Formula & Symmetry & System & Method & Remark & Result \\
\hline
reaction Ni(tmeda)Cl2* → Ni(tmeda)Cl* + Cl* on Al/Ni-terminated NiAl(110) precovered with 3.0 CH3CH(CH2)CH3 per nm² & - & 1.64 nm² cell, tmeda: tetramethylethylenediamine & optB88-vdW//rev-vdW-DF2 & the same calculation in rev-vdW-DF2 missed its lab check on clean surfaces' barriers; the barrier may be far too high, as the path may not begin at the reactant's lowest pose & energy barrier for the surface reaction from the adsorbed initial state 0.58 eV; coverage-induced shift of the transition-state energy from its clean-surface value, both relative to the gas phase 0.49 eV \\
atomic N adsorbed on zinc-blende ZnS(110), with one H2S for each top Zn, a third of them split into SH and H & - & coverage of 0.82 nm⁻² & r²SCAN+rVV10 & the surface is metastable, as it has a lower form; at best metastable, as a reacted form is lower in r2SCAN+rVV10 & deformation energy of the surface 1.82 eV; ΔE_int of the deformed adsorbate and slab -3.93 eV; dispersion component of the adsorption energy from the nonlocal correlation functional -0.10 eV; zero-point vibrational energy difference upon adsorption 0.09 eV; highest harmonic wavenumber of the adsorbate 884 cm⁻¹ \\
orthorhombic Rh2Si & Pnma, No. 62 & Co2Si-type cell with c > a > b, [100] shear loading on (010), otherwise stress-free & DFT (PBEsol) & - & true stress in shear at 1.4% strain 1.96 GPa; true stress in shear at 3.5% strain 4.82 GPa; true stress in shear at 7% strain 9.11 GPa; true stress in shear at 10.5% strain 12.4 GPa; true stress in shear at 12.2% strain 13.3 GPa; true stress in shear at 13.4% strain 13.5 GPa \\
MoO2Cl2 adsorbed on hydroxylated monoclinic ZrO2(-111), with 2.3 terminal OH, 2.3 bridging OH and 2.3 H2O per nm² & - & coverage 0.75 per nm², intact & rev-vdW-DF2//r²SCAN+rVV10 & not checked against measurements; a bond of the surface opens & adsorption energy (negative if bound) -1.83 eV \\
adsorbed NH reacting with adsorbed O to give adsorbed OH and adsorbed N on Si-terminated HfSi(210) (axes b < c < a) & - & - & RPBE//rev-vdW-DF2 & not checked against measurements & reaction energy with each species adsorbed separately 0.84 eV \\
surface step Rh(acac)3* → Rh(CH3C(O)CHC(CH2)O)(acac)2* + H* on a slab of Rh(211) carrying 5.6 preadsorbed NH per nm² & - & 1.78 nm² cell, acac: acetylacetonate & harmonic transition-state theory on rev-vdW-DF2 & this method missed its lab check on clean surfaces' barriers; any barrier to entering the layer is left out; may be too fast, as any rise to the separated fragments isn't counted & log10(s_r) at 300 °C, with s_r the reactive sticking coefficient without blocking by the layer -0.9 \\
ferroelectric orthorhombic HfO2 & - & H_{i}–La_{Hf} complex, charge +1, spin 1/2, about C1 symmetry, nucleus: Hf with 7 O at 2.02 to 2.26 Å, 4.02 Å from the atom with the most spin & DD-PBE0 on HSE06 geometries & a lower, rearranged state exists; the electron may be partly the host's own; the isotropic part lacks core polarization & isotropic hyperfine coupling constant of ¹⁷⁷Hf 14.4 MHz; axial part (A∥ − A_iso)/2 of the ¹⁷⁷Hf hyperfine tensor 4.91 MHz \\
bare α-Al2O3(0001) & - & Br atom (bonded to Br) of intact adsorbed Br2, coverage 0.73 per nm² & r²SCAN ΔSCF on r²SCAN+rVV10 geometries & its lab check passed, but had no case like this; less sure, as electrons probably drifted into a level that the hole pulls down; a charge-transfer final state, so the main line may lie higher & Br 3d5/2 binding energy (referenced to the vacuum level of the adsorbate-free surface, calibrated to one measured line) 74.62 eV \\
sinoite (Si2N2O) & - & O_{N}–B_{Si} complex, lowest formation energy configuration for each q & HSEsol & not checked against measurements & lowest principal elastic dipole moment at charge 0 (positive sign: defect expands the lattice) -13.5 eV; middle principal value of the elastic dipole tensor P_ij at q = 0 (positive = expands the crystal) -6.7 eV; maximum eigenvalue of the elastic dipole tensor P_ij for q = 0 (positive = expansive) 2.0 eV \\
rhombohedral Bi2Se3 & R-3m, No. 166 & Mn_{Bi} & r²SCAN+rVV10 & - & no. of unpaired electrons for defect charge +1 3; no. of unpaired electrons for defect charge 0 4; no. of unpaired electrons for defect charge -1 5; local magnetic moment on the Mn atom in charge state +1, within its PAW sphere 3.47 μB; local magnetic moment on the Mn atom in charge state 0, within its PAW sphere 3.99 μB; local magnetic moment on the Mn atom in charge state -1, within its PAW sphere 4.40 μB \\
the transition state of the gas-phase ligand exchange GeCl3CH2CH3 + Zn(C2H5)2 → GeCl2(CH2CH3)2 + Zn(C2H5)Cl & - & singlet path & ωB97X-D3(BJ) & - & magnitude of the imaginary vibrational frequency 118 cm⁻¹; Cl···Zn separation in the additional bonding contact between the reactants 2.59 Å; Cl-Zn MBO (additional reactant–reactant bond) 0.29; net charge of the first reactant fragment from Hirshfeld population analysis -0.10 e \\
non-crystalline Ga-Zn oxide of metal composition Ga:Zn = 1:5 & - & O atom (neighbours Ga at 1.80 Å (which has 3 O), Zn at 2.06 Å (4 O), Zn at 2.11 Å (4 O), Zn at 2.16 Å (4 O); 2.41 Å from the defect) at an O vacancy (charge +2; the missing O was bonded to 2 Ga and 1 Zn; nearest metals Ga at 1.9 Å, Zn at 2.2 Å, Zn at 3.3 Å, Zn at 3.5 Å and Zn at 3.5 Å), broadened by 1 eV, energy scale aligned to the experimental peak of ZnO & r²SCAN with a full core hole & not checked against measurements; a learned potential made the glass; includes a lasting rearrangement of the glass & oxygen K-edge photoabsorption cross section at peak 1 of 4 1.03 Mb; peak absorption cross section at the oxygen K edge (2nd peak out of 4) 0.84 Mb; maximum cross-section of the 3rd of 4 peaks in the O K-edge absorption spectrum 0.59 Mb; O K-edge absorption cross section at the 4th of 4 peaks 0.44 Mb \\